First-principles data

crystal; case; theory; remark; Fermi level above the amorphous Al2O3 VBM at which charge states +1 and 0 have equal formation energy [eV]; (+1/0) charge transition level below the CBM of amorphous Al2O3 [eV]; Fermi level above the amorphous SiO2 VBM at which charge states +1 and 0 have equal formation energy [eV]; (+1/0) charge transition level below the CBM of amorphous SiO2 [eV]
oxygen interstitial close to the amorphous Al2O3/amorphous SiO2 interface; defect bonded to 1 Al and 1 Si at q = +1 and to 1 Al and 1 Si at q = -2, located in amorphous Al2O3 2.6 Å from interface 1; HSE06; "one site in one model; a metastable level; the glass itself may hold the carrier; the defect moves or rebonds away from this site; this method missed its lab check"; 0.99; 4.45; 1.51; 5.96